## Zn₅CdSe₆ [P31m]
WC results
alloy formation enthalpy from the P63mc parent compounds CdSe and ZnSe: 2.974 meV atom⁻¹